Calculated properties

clean InAs (110), reaction AsH2C(CH3)3(g) → AsHC(CH3)3* + H* (dissociative adsorption; AsHC(CH3)3 goes to the In atom and H to the As atom) at two bonded surface atoms (bare In and bare As), in-plane supercell area 1.57 nm²; HSE06-D3(BJ)//r2SCAN+rVV10 (remark: r2SCAN+rVV10 missed its lab check on barriers); activation barrier from the adsorbed state 1.31 eV; transition-state energy relative to the separated reactants 0.14 eV; Ea,rev 1.16 eV
a-TeO2, reaction Te-O + H2O → Te-OH + H-O of one molecule with one Te-O bond, pre-reaction complex at one 2.13 Å bond chosen for a low-energy transition state, attacked Te bonded to 4 O, leaving O bonded to 2 Te, Te–O–Te angle 112°; r2SCAN+rVV10 (remark: a learned potential made the glass; other bonds change too); attacked-Te Bader charge 2.34 e; atoms-in-molecules (AIM) net charge of the leaving oxygen -1.18 e; Bader charge on the O atom of the molecule -1.28 e; QTAIM charge of the transferred H atom 0.65 e
monoclinic HfO2 (P21/c), Sn on Hf's site next to Ti on Hf's site, charge 0, atom: Sn with 7 O at 2.02 to 2.44 Å, part of the defect; PBEsol ΔSCF on r2SCAN geometries (remark: such values missed their lab check, which had only other elements); Sn 3d core-level binding energy shift relative to substitutional Sn on the Hf site in charge state 0 -0.01 eV
zinc blende AlN with Ca on 4.17% of the cation sites and Sn on 4.17% of the cation sites, stress-free, one quasi-random Al44Ca2Sn2N48 cell; GGA-PBEsol (remark: not checked against measurements); lattice constant a 4.433 Å
amorphous Ga-Zn oxide (Ga:Zn = 1:2), O atom (bonded to 2 Ga and 1 Zn; 3.70 Å from the defect) at an O vacancy holding two H (charge +2; as one H on metal and a hydroxyl; the missing O was bonded to 1 Ga and 3 Zn; nearest metals Zn at 1.7 Å, Zn at 2.0 Å, Zn at 2.9 Å, Ga at 3.0 Å and Zn at 3.1 Å); r²SCAN (remark: not checked against measurements; a learned potential made the glass; includes a lasting rearrangement of the glass; without the cell's charged background, about 0.2 eV higher per unit of positive charge; with the core hole its sign may differ); initial-state O 1s core-level binding energy shift relative to the O average in the defect-free film -0.18 eV; O 1s binding energy shift without final-state effects, relative to the same atom in the absence of the defect 0.15 eV
aqueous-phase oxidation by the ClO⁻ anion of the Si–H bond in SiGe modeled as a SiH2(GeH3)–H cluster, 3 extra explicit H2O, [etchant] = 1 M, multistep oxidation pathway; ωB97M-V/SMD//B3LYP-D4 (remark: this method missed its lab check); relative Gibbs energy of the pre-reactive complex (25 °C, separated reactants as zero) 30.3 kJ mol⁻¹; Gibbs energy of activation Δ‡G for TS1 measured from the isolated reactants (formation of the Si-O bond, 25 °C) 44.3 kJ mol⁻¹; G(adduct intermediate) − G(separated reactants) at 25 °C 40.5 kJ mol⁻¹; ΔG of TS2 relative to the separated reactants (H–O formation, Si–H and O–Cl cleavage, 25 °C) 93.3 kJ mol⁻¹; Gibbs free energy of the product complex relative to the separated reactants at 25 °C -370.5 kJ mol⁻¹
Mn solute at the (11-24)[1-100] symmetrical tilt grain boundary in hcp Ru, area per solute atom of 0.65 nm²; RPBE (remark: the same calculation in r2SCAN missed its lab check); lowest segregation energy, referenced to a substitutional site in bulk Ru (negative values favour segregation) -0.20 eV
amorphous InZnO_x (In/Zn = 1/1), O atom (bonded to 1 In and 3 Zn at 1.99 to 2.26 Å), melt-quench model no. 6, without defects; r²SCAN (remark: such values missed their lab check; a learned potential made the glass); C_Q(¹⁷O) 4.10 MHz; electric-field-gradient (EFG) asymmetry η 0.38
H2O2* → 2 OH* on Cl-precovered Ir(111) (7.8 Cl/nm²), slab cell with a surface area of 1.03 nm²; rev-vdW-DF2 (remark: this method missed its lab check on clean surfaces' barriers; the layer rearranges into a higher form than its reference, and a lower one may exist; the saddle has no imaginary mode on a rigid slab; the search may have missed a lower arrangement of the layer; the saddle is mainly another motion than the bond's breaking); forward barrier Ea,fwd, referenced to the adsorbed reactant 0.19 eV; reverse activation energy relative to the separately adsorbed products 2.05 eV
Sn substituting for Ru at the Σ3 (112)[1-10] symmetric tilt grain boundary in CsCl-type RuAl, 1.15 solute atoms per nm²; RPBE (remark: not checked against measurements); most-stable-site segregation energy, bulk RuAl same-site reference, negative when bound -0.52 eV
perovskite BaZrO3 with 1 substitutional Ga_Zr and 1 interstitial H in 8 formula units, lowest in energy of the configurations tested, no applied stress, space group Pm; r2SCAN+rVV10 (remark: not checked against measurements; its symmetry isn't settled); greatest distance of any O atom from its ideal site 0.22 Å; average bond length at the H sites 0.982 Å; smallest nearest-neighbor distance around H 0.982 Å; ECN of H 1
OH-covered β-Ga2O3(010) (terminal hydroxyl density 5.8 nm⁻², bridging hydroxyl density 5.8 nm⁻²), C atom (in C2H6GaO; bonded to 3 H and C) of the adsorbed product of the step O-GaEt2* + H2O → O-GaEt(OH)* + C2H6 (earlier: GaEt3 binds at O-H and loses Et as C2H6), θ = 0.73 nm⁻²; PBEsol ΔSCF on r2SCAN+rVV10 geometries (remark: its lab check passed, but had no case like this; the product may have lower forms); C 1s core ionization energy (relative to the vacuum level of the surface with no adsorbate, calibrated using one experimental peak) 289.97 eV
non-crystalline In–Ga–Zn oxide with [In]:[Ga]:[Zn] = 2:1:2, Zn atom (bonded to 4 O at 1.93 to 2.18 Å), melt-quench model no. 5, without defects; HSE06 on r2SCAN geometries (remark: such values missed their lab check; a learned potential made the glass); C_Q (e²qQ/h) of ⁶⁷Zn -19.6 MHz
aqueous cleavage of the Si-C bond of SiF3-CH2SiH3 (a cluster model of SiC or SiCO) by water (helped by NH3), 3 added explicit waters, c(etchant) = 1 mol/L, along the associative path; LC-ωPBE-D3(BJ)/SMD//B3LYP-D4 (remark: this method missed its lab check); relative Gibbs energy of the pre-reactive complex (25 °C, separated reactants as zero) 31.5 kJ mol⁻¹; free energy of TS1 (Si–O formation with H transfer) relative to the isolated reactants at 25 °C 33.4 kJ mol⁻¹; G(adduct intermediate) − G(separated reactants) at 25 °C -18.6 kJ mol⁻¹; Gibbs energy of the second transition state relative to the separated reactants, Si–O forms, Si–C breaks and H transfer, 25 °C 116.6 kJ mol⁻¹; Gibbs free energy of the product complex relative to the separated reactants at 25 °C -114.5 kJ mol⁻¹
cation-codoped polar orthorhombic HfO2 containing Y (6.25% of cation sites) and Ta (6.25% of cation sites), 0% biaxial strain relative to the polar phase's (001) plane, lowest-energy orientation for this phase, one Hf28Y2Ta2O64 SQS cell; HSE06 on r2SCAN+rVV10 geometries (remark: not checked against measurements); calculated E_gap (counting any defect levels) 5.39 eV
amorphous GaZnO_x (Ga/Zn = 5/1), O atom (bonded to 1 Ga and 2 Zn; 3.07 Å from the defect) at interstitial H (charge +1; as a hydroxyl; nearest metals Ga at 2.3 Å, Zn at 2.3 Å, Ga at 2.6 Å, Ga at 2.7 Å and Ga at 2.8 Å); LAK on r2SCAN geometries (remark: such values missed their lab check; a learned potential made the glass; includes a lasting rearrangement of the glass); C_Q(¹⁷O) 5.13 MHz
solid LiF (Fm-3m), etch reaction LiF(s) + iPrOH(g) → Li(OiPr)(g) + HF(g); ωB97M-V//r2SCAN+rVV10 (remark: only r2SCAN+rVV10 has a lab check's verdict); energy change of the overall reaction per etched atom 3.65 eV
4H-silicon carbide (P63mc), B–Si complex (B_C–Si_C), 4H polytype, charge 0, spin 1/2, on the quasi-cubic site of C and the quasi-cubic site of C, about C1 symmetry, nucleus: Si with 3 C at 1.87 to 1.88 Å and 1 Si at 2.20 Å, 4.91 Å from the atom with the most spin; HSE (remark: the isotropic part lacks core polarization); ²⁹Si Fermi contact term -34.5 MHz; silicon-29 dipolar hyperfine coupling constant (A∥ − A_iso)/2 -9.53 MHz
vanadium aluminum carbide (V2AlC) (P63/mmc), In interstitial defect (In_i); optB86b-vdW on r2SCAN geometries (remark: not checked against measurements; it pushes an atom of Al off its site); solution energy of In relative to bulk In 4.21 eV
(OH + H)/Ge(100)-(2×1) (one pair per dimer, all OH on one side of the row), surface O atom (bonded to Ge, and to Si of the adsorbate; 0.1 Å above the adsorbate-free surface's top heavy atom) beside the adsorbed product of the step O-H* + SiH2Cl2 → O-SiH2Cl* + HCl, θ = 0.78 nm⁻²; HSE06 ΔSCF on r2SCAN+rVV10 geometries (remark: its lab check passed, but had no case like this; the product may have lower forms); O 1s core ionization energy (relative to the vacuum level of the surface with no adsorbate, calibrated using one experimental peak) 535.84 eV
antiferrodistortive strontium titanate, substitutional Mo impurity at the Ti site (Mo_Ti), charge -1, spin 3/2, about C4h symmetry, nucleus: O with 1 Ti at 1.88 Å, 1 Mo at 2.02 Å and 4 Sr at 2.78 to 2.80 Å, 2.02 Å from the atom with the most spin, mean of 6 alike; r2SCAN on HSE06 geometries (remark: some of the distortion may be the host's own); quadrupolar coupling constant χ of oxygen-17 -1.06 MHz; N↑ − N↓ in the atom's Voronoi cell 0.053 electrons
hexagonal lanthanum oxide (P-3m1), Zr–O complex (Zr_La–O_i), q = -1; r²SCAN; Bader effective charge of an individual O atom at a distance of 1.0 Å from the defect center -1.31 e; ⟨q_Bader⟩ over 3 O atoms at 2.4 Å from the defect centre -1.37 e; ⟨q_Bader⟩ over 3 O atoms at 2.9 Å from the defect centre -1.39 e; ⟨q_Bader⟩ over 3 La atoms at 3.2 Å from the defect centre 2.11 e; Bader effective charge of an individual O atom at a distance of 3.2 Å from the defect center -1.39 e; Bader effective charge of an individual O atom at a distance of 3.4 Å from the defect center -1.33 e
rutile (titanium dioxide), substitutional Os impurity at the Ti site (Os_Ti), μ_tot(q = -1) = 1 μB, μ_tot(q = -2) = 0 μB; HSE (remark: the spin is unsure; depends on the cell's size; such barriers missed their lab check, and real ones can be far lower); Eb,n (classical, CC diagram, q = -1 before capture) 0.01 eV; Marcus activation energy for electron capture by the defect in charge state -1 0.01 eV
2H-WSe2 (space group P63/mmc) with Re replacing 3.12% of the W atoms (5.0×10²⁰ cm⁻³), bulk layered, fixed cell of the undoped crystal (r2SCAN+rVV10), periodic neutral dopants, C2v site, SOC excluded; LAK on r2SCAN+rVV10 geometries (remark: not checked against measurements; another form is close in energy, and other methods may prefer it); calculated average energy above Ev of the dopant-induced gap band in the majority-spin channel 0.74 eV; calculated minimum energy E_min of the impurity-derived majority-spin gap states (vs. VBM) 0.68 eV; calculated upper edge of the majority-spin impurity band in the gap, measured from the valence band maximum 0.80 eV; filling fraction of the dopant-induced majority-spin band in the gap 100 %; Re character of the majority-spin in-gap impurity band 30 %; contribution of the atoms neighboring Re to the majority-spin in-gap impurity band 14 %